Calculated properties

Calculations on AuAlS$_2$ [#166] with LDA yield a lowest optical phonon at the zone centre (negative if imaginary) of 86.26 cm⁻¹.
With HSE, we obtain for Ta$_2$MoIr [#123] (remark: doubtful: differences from other cells or methods may come from unequal k-meshes, smearings or other settings) a lowest optical phonon at the zone centre (negative if imaginary) of 109.3 cm⁻¹.